Compound & Space group & Case & Method & Remark & Result \\
\hline
FeMoO4 & F-43m, No. 216 & W-for-Mo substitution (W_Mo), on 1 of 4 sublattice sites & vdW-DF-C09 & - & DOS near EF (about ±0.4 eV) 0.385 states/eV per atom; degree of spin polarisation around EF -100 %; total spin moment per cell 16 Bohr magnetons; maximum site-projected spin moment 3.498 Bohr magnetons \\
Ir3S8 & R-3 & - & HSE06 hybrid DFT & doubtful: it includes the strain energy of another functional's geometry & E_form -0.43 eV per atom \\
Sr2Pt2Sn (100) & C2/c, No. 15 & d_slab = 9.8 Å & vdW-DF-cx & doubtful & DOS near EF (about ±0.2 eV) 0.385 states/eV per atom \\
Mg5HfAu6 & C2/m & (100) surface, 7.0 Å film & SG4 & doubtful: it includes the strain energy of another functional's geometry & surface energy σ 1.00 J m⁻² \\
ordered TiW0.5Mo0.5S4 & Pmm2, No. 25 & neutral S vacancy (V_S) (next to 2 Ti and 1 W), 24-atom supercell & r²SCAN+D3(BJ) & - & DOS near EF (about ±0.4 eV) 0.414 states/eV per atom \\
LaSc3Al8 & P3m1, No. 156 & Nb-for-Sc substitution (Nb_Sc) (next to 12 Al, 1 La and 3 Sc), on 1 of 9 sublattice sites & DFT (PBEsol) & - & energy of substitution 0.82 eV \\
MnFe4Co6Ge & Imm2, No. 44 & - & PET-OMat-S (machine-learned potential) & - & Voigt–Reuss–Hill shear modulus 81.65 GPa; VRH-averaged elastic modulus E 211.8 GPa; highest phonon frequency at q = 0 for the cell used in the calculation 288.4 1/cm; excess enthalpy over a mechanical mixture of Immm Mn5Co6Ge and Immm Fe5Co6Ge -4.577 meV per atom; Hill-averaged Poisson ratio 0.297; polycrystalline P-wave velocity 5.821 km s⁻¹ \\
ScSe2 & P-1, No. 2 & two-dimensional structure, 2L & r2SCAN meta-GGA & doubtful & me* 0.90 m0 \\
BaMnAs2O8 & C2/m, No. 12 & - & PBEsol+U & not the ground state; doubtful & reciprocal of the direction-averaged inverse hole effective mass 3.262 m0 \\
RuCoNi6Si8 & Pm, No. 6 & - & DFT (PBEsol) & - & DOS near EF (about ±0.4 eV) 0.297 states/eV per atom \\
Nb3GaC2 & P63/mmc & Hf substituting for Nb (3-fold site), 1 in 24 & TM & doubtful: it includes the strain energy of another functional's geometry & energy of substitution -0.42 eV \\
Ti3Sn & Pm-3m & As substituting for Sn, 1 in 8 & r2SCAN meta-GGA & - & DOS near EF (about ±0.4 eV) 1.303 states/eV per atom \\
MoRu4Al3 (100) & I4/mmm, No. 139 & d_slab = 10.6 Å & HSE06 hybrid DFT & - & work function Φ 4.83 eV \\
CrB-type ZrAl & - & Hf-for-Zr substitution (Hf_Zr), on 1 of 12 sublattice sites & SG4 & doubtful: it includes the strain energy of another functional's geometry & energy of substitution 0.14 eV \\
LaSbO4 & C2/c, No. 15 & Sr-for-La substitution (Sr_La), on 1 of 8 sublattice sites & r2SCAN meta-GGA & - & length of lattice vector a 7.209 angstrom; b-axis length 11.35 angstrom; c-axis lattice parameter 5.109 angstrom; mean distance between the dopant and its 8 nearest neighbours 2.596 angstrom; volume change per atom 0.258 % \\
Ta4Co5 & - & film with its surfaces parallel to the (100) planes, parent-cubic {110} orientation, thickness of about 12 Å, with replacement of the outermost cobalt by nickel & DFT (PBEsol) & - & nearest-neighbor distance averaged over all atoms 2.495 angstrom; thickness between the outermost atoms 10.70 angstrom; distance from a substituted site to the nearest host atom in the film 2.487 angstrom \\